Calculated properties

Crystal	Symmetry	System	Theory	Density of states within about 0.2 eV of the Fermi level [states/eV per atom]	Spin polarisation near the Fermi level [%]	Largest spin moment on one atom [μB]
Ba2MnHgS4	P4/mmm	+4.5% [100]/[001] shear strain	optB86b-vdW	0.247	-71.37	3.792